DFT results

## (100) SrCeI4 surface [No. 15], slab thickness = 4.2 Å
GGA-PBEsol results
surface energy: 0.3 J/m²